Calculated properties

Ti<sub>2</sub>Se<sub>3</sub> (010) surface in P2<sub>1</sub>/m, 3.5 Å slab
functional: GAM
density of states within about 0.2 eV of the Fermi level: 1.017 states/eV per atom

Ga2PAs in Pca21, (110) surface, 9.6 Å film
functional: PBEsol
electron affinity: 4.26 eV

PbNbF6 in Fm-3m, (110) surface, 9.4 Å film
functional: HSE06
remark: doubtful: a missing or small moment may come from starting with too little spin, or none
density of states within about 0.2 eV of the Fermi level: 0.608 states/eV per atom

SnAgLu in P31m, point defect Sb<sub>Sn</sub> (next to 3 Ag and 6 Lu), substituted fraction x = 1/9
functional: PBEsol
substitution energy: -0.10 eV

orthorhombic TiMo<sub>5</sub>IrAg in Pmm2, No. 25, neutral vacancy on the Ag sublattice (V<sub>Ag</sub>), supercell size: 32 atoms
functional: HSE06
density of states within about 0.4 eV of the Fermi level: 0.709 states/eV per atom

ordered ZnS<sub>0.75</sub>Te<sub>0.25</sub> (11-20) surface in R3m, 9.8 Å slab
functional: r2SCAN
ionization potential: 5.53 eV

Ru<sub>2</sub>TaMg (110) surface in Fm-3m, 6.6 Å slab
functional: LDA
work function: 4.71 eV

CuTi<sub>6</sub>Te<sub>2</sub> in P-62m
functional: r2SCAN
energy of formation: -0.42 eV per atom

ordered Mg<sub>0.125</sub>Zn<sub>0.875</sub>O in Cm, point defect Va<sub>Zn</sub><sup>×</sup> (site 5 of 7), 32 atoms per supercell
functional: r2SCAN
remark: doubtful: the moment doesn't fit the electron count, so bands are partly filled on this k-mesh
net spin moment of the cell: 1.751 μB
largest spin moment on one atom: 0.425 μB

ScPd5Ag2, (100) film, about 8 Å thick ({110} on the underlying tetragonal axes)
functional: r2SCAN
work function: 4.49 eV

Al<sub>5</sub>Cu<sub>2</sub>Co<sub>2</sub>Ir (010) surface in C2/m, 4.0 Å slab
functional: r2SCAN
work function: 4.45 eV

La3TiPd12 in P4/mmm, neutral La vacancy (site 2 of 2), 32-atom cell, from the pure elements
functional: r2SCAN
defect formation energy: 4.82 eV